| Compound | Space group | System | Theory | Result |
|---|---|---|---|---|
| InBN2 | P-4m2 | +1.5% uniaxial strain along [001] | mBEEF | ΔE vs. the undeformed cell 2.230 meV atom⁻¹; uniaxial stress σ (positive in tension) 4.994 GPa |
| Mg1 Pb3 S5 Sn1 | R3m | lattice parameters set to Pb3CdSnS5 values | HSE06 | theoretical minimum direct band gap 0.808 eV |
| Ag2 Fr2 Te4 Ti1 | C222 | - | PBEsol | E_form -0.68 eV/atom |
| Al3 Cu1 Fe2 | P4/mmm | +1.5% [110] uniaxial strain | WC | N(E) within ~0.2 eV of E_F 0.813 states/eV per atom; DOS spin polarization near E_F -17.83 %; maximum spin magnetic moment on a single atom 0.111 μ_B |
| Co2 Cu1 Nb1 | Fm-3m | -1.5% (001) biaxial strain | SCAN | atomic volume 12.0 Å³ per atom |
| Au1 Ga1 Zr1 | F-43m | -0.75% [001] uniaxial strain | HSE06 | theoretical band gap 0.89 eV |
| Ir2 Li1 | Fd-3m | - | MACE-MPA-0 (machine-learned potential) | compression modulus 127 GPa |
| Cs4 S1 Se1 | P4/mmm | - | PET-OMat-S (machine-learned potential) | atomic volume 49.0 Å³ per atom |
| Au8Sn | I4/mmm | on the lattice of Pt8Sn | HSE03 | theoretical band gap 0.00 eV |
| Al4 As1 P3 | Amm2 | lattice parameters set to Ga4P3As values | r2SCAN | average nearest-neighbor distance 2.372 Å; average Al-site bond length (4 nearest neighbors) 2.384 Å |
| Hf1 Pt5 | Cmmm | - | SCAN+rVV10 | E_form -0.86 eV/atom |
| Al2 Se5 | I4/m | (001) biaxial strain, ε_∥ = +1%, ε_⊥ = 0 | HISS | theoretical band gap 2.63 eV |